Simulation summary

A neutral Y vacancy defect (site 2 of 3) in Y$_5$Sc$_3$Sb$_8$ in R$\bar{3}$m, #166 (cell size N$_{atoms}$ = 32) was studied in DFT (r2SCAN), where its average outward displacement of the defect's nearest neighbors equals -0.080 angstrom and its max. displacement of host atoms equals 0.081 angstrom.